Calculations on the InP0.75As0.25/Ga0.75Al0.25Sb interface (substrate: Ga0.75Al0.25Sb(110)) with HSE06+SOC yield a band offset CBM(Al₀.₂₅Ga₀.₇₅Sb) − CBM(InAs₀.₂₅P₀.₇₅) of 0.944 eV, a band offset VBM(InAs₀.₂₅P₀.₇₅) − VBM(Al₀.₂₅Ga₀.₇₅Sb) of -0.674 eV, a computed band gap Eg of InP0.75As0.25 of 0.598 eV and a computed band gap Eg of Ga0.75Al0.25Sb of 0.867 eV.
With HSE06+SOC, we obtain for In0.5625Ga0.4375As/Al0.75Ga0.25As0.5625Sb0.4375 on InP(001) a band offset CBM(Al₀.₇₅Ga₀.₂₅As₀.₅₆₂₅Sb₀.₄₃₇₅) − CBM(In₀.₅₆₂₅Ga₀.₄₃₇₅As) of 0.946 eV, a band offset VBM(In₀.₅₆₂₅Ga₀.₄₃₇₅As) − VBM(Al₀.₇₅Ga₀.₂₅As₀.₅₆₂₅Sb₀.₄₃₇₅) of -0.00328 eV, a computed band gap Eg of In₀.₅₆₂₅Ga₀.₄₃₇₅As of 0.601 eV and a computed band gap Eg of Al₀.₇₅Ga₀.₂₅As₀.₅₆₂₅Sb₀.₄₃₇₅ of 1.54 eV.
With a dielectric-dependent hybrid+SOC, we obtain for the NaSbO₃/PbTi₀.₅Sn₀.₅O₃ interface (substrate: SrTiO₃(001)) (remark: this method failed a lab check: barrier for electrons) a band offset CBM(PbSn₀.₅Ti₀.₅O₃) − CBM(NaSbO₃) of 1.45 eV.
With a dielectric-dependent hybrid+SOC, we obtain for the β-Ga₁.₅Al₀.₅O₃/β-Ga₀.₅Al₁.₅O₃ interface (substrate: β-AlGaO₃(2̄01)) a band offset CBM(β-Ga0.5Al1.5O3) − CBM(β-Ga1.5Al0.5O3) of 0.922 eV, a computed band gap Eg of β-Ga1.5Al0.5O3 of 5.65 eV and a computed band gap Eg of β-Ga0.5Al1.5O3 of 6.93 eV.
With HSE06+SOC, we obtain for the Cd₀.₂₅Mg₀.₇₅S₀.₈₁₂₅Se₀.₁₈₇₅/AlP₀.₆₂₅As₀.₃₇₅ interface (substrate: GaAs₀.₈₁₂₅P₀.₁₈₇₅(110)) (remark: this method failed a lab check: barrier for electrons) a band offset CBM(AlAs₀.₃₇₅P₀.₆₂₅) − CBM(Cd₀.₂₅Mg₀.₇₅S₀.₈₁₂₅Se₀.₁₈₇₅) of -0.0382 eV.
Calculations on the In₀.₃₁₂₅Ga₀.₆₈₇₅As₀.₇₅Sb₀.₂₅/Al₀.₅Ga₀.₅As₀.₂₅Sb₀.₇₅ interface (substrate: InP(001)) with HSE06+SOC yield a band offset CBM(Al₀.₅Ga₀.₅As₀.₂₅Sb₀.₇₅) − CBM(In₀.₃₁₂₅Ga₀.₆₈₇₅As₀.₇₅Sb₀.₂₅) of 0.832 eV, a band offset VBM(In₀.₃₁₂₅Ga₀.₆₈₇₅As₀.₇₅Sb₀.₂₅) − VBM(Al₀.₅Ga₀.₅As₀.₂₅Sb₀.₇₅) of -0.142 eV, a computed band gap Eg of In₀.₃₁₂₅Ga₀.₆₈₇₅As₀.₇₅Sb₀.₂₅ of 0.495 eV and a computed band gap Eg of Al₀.₅Ga₀.₅As₀.₂₅Sb₀.₇₅ of 1.19 eV.
Calculations on the InSb₀.₀₆₂₅As₀.₉₃₇₅/AlSb₀.₆₂₅As₀.₃₇₅ interface (substrate: InAs(001)) with HSE06+SOC yield a band offset CBM(AlAs₀.₃₇₅Sb₀.₆₂₅) − CBM(InAs₀.₉₃₇₅Sb₀.₀₆₂₅) of 1.12 eV, a band offset VBM(InAs₀.₉₃₇₅Sb₀.₀₆₂₅) − VBM(AlAs₀.₃₇₅Sb₀.₆₂₅) of 0.0205 eV, a computed band gap Eg of InSb0.0625As0.9375 of 0.212 eV and a computed band gap Eg of AlSb0.625As0.375 of 1.36 eV.
With HSE06+SOC, we obtain for Zn0.6875Cd0.3125Se/Zn0.5625Mg0.4375Se0.75Te0.25 on Zn0.75Cd0.25Se(001) a band offset CBM(Zn₀.₅₆₂₅Mg₀.₄₃₇₅Se₀.₇₅Te₀.₂₅) − CBM(Zn₀.₆₈₇₅Cd₀.₃₁₂₅Se) of 0.539 eV, a band offset VBM(Zn₀.₆₈₇₅Cd₀.₃₁₂₅Se) − VBM(Zn₀.₅₆₂₅Mg₀.₄₃₇₅Se₀.₇₅Te₀.₂₅) of -0.131 eV, a computed band gap Eg of Zn₀.₆₈₇₅Cd₀.₃₁₂₅Se of 1.91 eV and a computed band gap Eg of Zn₀.₅₆₂₅Mg₀.₄₃₇₅Se₀.₇₅Te₀.₂₅ of 2.32 eV.
Calculations on the CdSe/Mg₀.₄₃₇₅Cd₀.₅₆₂₅Se interface (substrate: Zn₀.₁₂₅Cd₀.₈₇₅Se(001)) with HSE06+SOC yield a band offset CBM(Cd₀.₅₆₂₅Mg₀.₄₃₇₅Se) − CBM(CdSe) of 0.502 eV, a band offset VBM(CdSe) − VBM(Cd₀.₅₆₂₅Mg₀.₄₃₇₅Se) of 0.330 eV, a computed band gap Eg of CdSe of 1.37 eV and a computed band gap Eg of Mg0.4375Cd0.5625Se of 2.21 eV.
With HSE06+SOC, we obtain for the Zn₀.₅Hg₀.₅Se/GaAs interface (substrate: In₀.₂₅Ga₀.₇₅As(110)) (remark: this method failed a lab check: barrier for electrons) a band offset CBM(GaAs) − CBM(Hg₀.₅Zn₀.₅Se) of 0.549 eV.
Calculations on Si0.125Ge0.875/Si0.75Ge0.25 on Si0.375Ge0.625(001) with HSE06+SOC yield a band offset CBM(Si₀.₇₅Ge₀.₂₅) − CBM(Si₀.₁₂₅Ge₀.₈₇₅) of -0.518 eV, a band offset VBM(Si₀.₁₂₅Ge₀.₈₇₅) − VBM(Si₀.₇₅Ge₀.₂₅) of 0.472 eV, a computed band gap Eg of Si₀.₁₂₅Ge₀.₈₇₅ of 0.834 eV and a computed band gap Eg of Si₀.₇₅Ge₀.₂₅ of 0.789 eV.
With HSE06+SOC, we obtain for the Ga₀.₆₈₇₅Al₀.₃₁₂₅As/ZnTe₀.₁₈₇₅Se₀.₈₁₂₅ interface (substrate: GaAs(110)) (remark: this method failed a lab check: barrier for electrons) a band offset CBM(ZnSe₀.₈₁₂₅Te₀.₁₈₇₅) − CBM(Al₀.₃₁₂₅Ga₀.₆₈₇₅As) of -0.138 eV.
With HSE06+SOC, we obtain for the Ga₀.₇₅In₀.₂₅N/Ga₀.₂₅Al₀.₇₅N interface (substrate: GaN(0001)) a band offset CBM(Al₀.₇₅Ga₀.₂₅N) − CBM(In₀.₂₅Ga₀.₇₅N) of 1.56 eV, a computed band gap Eg of Ga0.75In0.25N of 2.30 eV and a computed band gap Eg of Ga0.25Al0.75N of 4.54 eV.
With HSE06+SOC, we obtain for InAs0.3125P0.6875/In0.5Al0.5As on InP(001) a band offset CBM(In₀.₅Al₀.₅As) − CBM(InAs₀.₃₁₂₅P₀.₆₈₇₅) of 0.377 eV, a band offset VBM(InAs₀.₃₁₂₅P₀.₆₈₇₅) − VBM(In₀.₅Al₀.₅As) of 0.0317 eV, a computed band gap Eg of InAs₀.₃₁₂₅P₀.₆₈₇₅ of 1.02 eV and a computed band gap Eg of In₀.₅Al₀.₅As of 1.43 eV.
Calculations on the GaSb/In₀.₆₂₅Al₀.₃₇₅As₀.₈₁₂₅Sb₀.₁₈₇₅ interface (substrate: In₀.₅₅Ga₀.₄₅As(001)) with HSE06+SOC yield a band offset CBM(In₀.₆₂₅Al₀.₃₇₅As₀.₈₁₂₅Sb₀.₁₈₇₅) − CBM(GaSb) of -0.514 eV, a band offset VBM(GaSb) − VBM(In₀.₆₂₅Al₀.₃₇₅As₀.₈₁₂₅Sb₀.₁₈₇₅) of 0.756 eV, a computed band gap Eg of GaSb of 0.650 eV and a computed band gap Eg of In₀.₆₂₅Al₀.₃₇₅As₀.₈₁₂₅Sb₀.₁₈₇₅ of 0.892 eV.
Calculations on InAs0.875Sb0.125/AlSb on AlAs0.25Sb0.75(001) with HSE06+SOC yield a band offset CBM(AlSb) − CBM(InAs₀.₈₇₅Sb₀.₁₂₅) of 1.28 eV, a band offset VBM(InAs₀.₈₇₅Sb₀.₁₂₅) − VBM(AlSb) of -0.0776 eV, a computed band gap Eg of InAs₀.₈₇₅Sb₀.₁₂₅ of 0.138 eV and a computed band gap Eg of AlSb of 1.34 eV.
With HSE06+SOC, we obtain for the Si/Sn₀.₁₂₅Ge₀.₈₇₅ interface (substrate: Ge(110)) a band offset CBM(Ge₀.₈₇₅Sn₀.₁₂₅) − CBM(Si) of 0.255 eV, a band offset VBM(Si) − VBM(Ge₀.₈₇₅Sn₀.₁₂₅) of -0.835 eV, a computed band gap Eg of Si of 0.845 eV and a computed band gap Eg of Sn0.125Ge0.875 of 0.266 eV.
Calculations on the La₀.₅Bi₀.₅Al₀.₂₅Sc₀.₇₅O₃/NaSbO₃ interface (substrate: NaNbO₃(001)) with a dielectric-dependent hybrid+SOC (remark: this method failed a lab check: barrier for electrons) yield a band offset CBM(NaSbO₃) − CBM(La₀.₅Bi₀.₅Al₀.₂₅Sc₀.₇₅O₃) of -1.77 eV.
With a dielectric-dependent hybrid+SOC, we obtain for the β-Al₀.₅In₀.₂₅Ga₁.₂₅O₃/β-Ga₀.₅Al₁.₅O₃ interface (substrate: β-AlGaO₃(010)) a band offset CBM(β-Ga0.5Al1.5O3) − CBM(β-Al0.5In0.25Ga1.25O3) of 1.39 eV, a computed band gap Eg of β-Al₀.₅In₀.₂₅Ga₁.₂₅O₃ of 5.25 eV and a computed band gap Eg of β-Ga0.5Al1.5O3 of 6.93 eV.
Calculations on the Ga₀.₁₂₅In₀.₈₇₅As/Al₀.₂₅In₀.₇₅P interface (substrate: In₀.₆₂₅Al₀.₃₇₅As(001)) with HSE06+SOC yield a band offset CBM(In₀.₇₅Al₀.₂₅P) − CBM(In₀.₈₇₅Ga₀.₁₂₅As) of 0.786 eV, a band offset VBM(In₀.₈₇₅Ga₀.₁₂₅As) − VBM(In₀.₇₅Al₀.₂₅P) of 0.519 eV, a computed band gap Eg of Ga0.125In0.875As of 0.362 eV and a computed band gap Eg of Al0.25In0.75P of 1.67 eV.
Calculations on In0.375Ga0.625As/In0.75Al0.25P on In0.375Ga0.625As(001) with HSE06+SOC yield a band offset CBM(In₀.₇₅Al₀.₂₅P) − CBM(In₀.₃₇₅Ga₀.₆₂₅As) of 0.596 eV, a band offset VBM(In₀.₃₇₅Ga₀.₆₂₅As) − VBM(In₀.₇₅Al₀.₂₅P) of 0.564 eV, a computed band gap Eg of In₀.₃₇₅Ga₀.₆₂₅As of 0.743 eV and a computed band gap Eg of In₀.₇₅Al₀.₂₅P of 1.90 eV.
With HSE06+SOC, we obtain for the GaSb₀.₃₁₂₅As₀.₆₈₇₅/AlSb₀.₀₆₂₅As₀.₉₃₇₅ interface (substrate: AlAs₀.₈₇₅Sb₀.₁₂₅(001)) a band offset CBM(AlAs₀.₉₃₇₅Sb₀.₀₆₂₅) − CBM(GaAs₀.₆₈₇₅Sb₀.₃₁₂₅) of 0.117 eV, a band offset VBM(GaAs₀.₆₈₇₅Sb₀.₃₁₂₅) − VBM(AlAs₀.₉₃₇₅Sb₀.₀₆₂₅) of 0.833 eV, a computed band gap Eg of GaSb0.3125As0.6875 of 0.862 eV and a computed band gap Eg of AlSb0.0625As0.9375 of 1.81 eV.
With HSE06+SOC, we obtain for the GaSb₀.₆₈₇₅P₀.₃₁₂₅/Sn₀.₁₂₅Ge₀.₈₇₅ interface (substrate: In₀.₂₅Ga₀.₇₅As(110)) (remark: this method failed a lab check: barrier for electrons) a band offset CBM(Ge₀.₈₇₅Sn₀.₁₂₅) − CBM(GaP₀.₃₁₂₅Sb₀.₆₈₇₅) of -0.355 eV.
Calculations on the PbSnO₃/CaSnO₃ interface (substrate: GdScO₃(001)) with a dielectric-dependent hybrid+SOC (remark: this method failed a lab check: barrier for electrons) yield a band offset CBM(CaSnO₃) − CBM(PbSnO₃) of 0.519 eV.